Computed values

formula	symmetry	case	theory	remark	result
K3CuS2	I41/amd	-	PET-MAD-S 1.6 (machine-learned potential)	-	B0 20 GPa
trigonal Cd5ZnSSe5	P3m1, trigonal	-1% equibiaxial strain in (0001)	HSE	-	calculated direct band gap 1.537 eV; hole conductivity effective mass (directional harmonic mean) 0.340 m0; energy relative to the unstrained structure 1.750 meV atom⁻¹; ⟨σ∥⟩ (tension positive) -0.876 GPa
rhombohedral SrCa2Cu9	R-3m, rhombohedral	-1% equibiaxial strain in (0001)	PET-OMat-S (machine-learned potential)	-	energy relative to the unstrained structure 1.048 meV atom⁻¹; ⟨σ∥⟩ (tension positive) -1.009 GPa
orthorhombic La2BiSbO4Te2	Amm2, orthorhombic	-	SevenNet-l3i5 (machine-learned potential)	-	cell volume per atom 21.3 A^3/atom
tetragonal CaIr2Al7	I4/mmm, tetragonal	-	PET-OMat-S (machine-learned potential)	-	elastic tensor component C44 43.43 GPa; polycrystalline Poisson's ratio ν (Hill average) 0.284; polycrystalline P-wave velocity 5.037 km s⁻¹; speed of sound (shear waves, polycrystal) 2.765 km s⁻¹; elastic Debye temperature θD 348.7 K
Ga3Al2N3P2	Cm	-	r²SCAN	-	a-axis lattice constant 17.78 Å; lattice parameter b 3.425 Å; unit-cell edge length c 4.829 Å; density ρ 4.297 g/cm³; mean nearest-neighbor separation 2.019 Å; interaxial angle β in the conventional cell 105.2 degrees
TaMn2S6	C2/m	spins ferromagnetic	vdW-DF-cx	-	density of states N(E) averaged over approximately EF ± 0.4 eV 0.421 states/eV per atom; spin polarization near the Fermi level -61.03 %; maximum local spin moment 2.624 μ_B
cubic LaCoZn3	Pm-3m, cubic	P = 15 GPa	WC	doubtful	net magnetic moment μ 0.00 μ_B/atom